First-principles data

A vacancy of O next to a vacancy of Si in HfSiO4 (I41/amd) (in its lowest form at each charge) was studied in DD-r²SCAN (remark: not checked against measurements), where its relaxation volume in charge state -3 with the Fermi level at the valence band maximum equals 7.8 Å³ and its relaxation volume at charge -3, Fermi level at the bottom of the conduction band equals -3.8 Å³.

Sn on In's site next to a vacancy of Ga in InGaZnO4 (P2/m) (with its cations ordered, in its lowest form at each charge) was studied in DFT-HSE06 (remark: not checked against measurements), where its relaxation volume in charge state -2 with the Fermi level at the valence band maximum equals 3.1 Å³, its relaxation volume at charge -2, Fermi level at the bottom of the conduction band equals -4.3 Å³, its gradient of formation energy against tensile biaxial strain, (001) plane, charge -2, p-type limit (EF at VBM) equals -154 meV/% and its slope of defect formation energy vs. tensile strain, uniaxial stress along [100], charge -2, Fermi level at the valence band edge equals -16 meV/%.

Within HSEsol, Mg-site Li in rock-salt MgO (lowest-energy configuration for each charge state) (remark: not checked against measurements) is found to have a relaxation volume in charge state -1 with the Fermi level at the valence band maximum of 0.2 Å³, a relaxation volume at charge -1, Fermi level at the bottom of the conduction band of -10.0 Å³, a gradient of formation energy against tensile biaxial strain, (001) plane, charge -1, p-type limit (EF at VBM) of -2 meV/% and a slope of defect formation energy vs. tensile strain, uniaxial stress along [110], charge -1, Fermi level at the valence band edge of -1 meV/%.

Within DFT-r2SCAN, an interstitial H atom in α-Al2O3 (lowest-energy configuration for each charge state) (remark: not checked against measurements) is found to have a relaxation volume in charge state +1 with the Fermi level at the valence band maximum of 3.2 Å³, a relaxation volume at charge +1, Fermi level at the bottom of the conduction band of 11.2 Å³, a gradient of formation energy against tensile biaxial strain, (001) plane, charge +1, p-type limit (EF at VBM) of 19 meV/%, a rate of change of the formation energy with uniaxial-stress tensile strain along [100], q = +1, Fermi energy at the valence band edge, lowest value over orientations of -23 meV/% and a formation energy change per unit tensile strain under [100] uniaxial stress, highest value over orientations, q = +1, EF at the valence band maximum of 29 meV/%.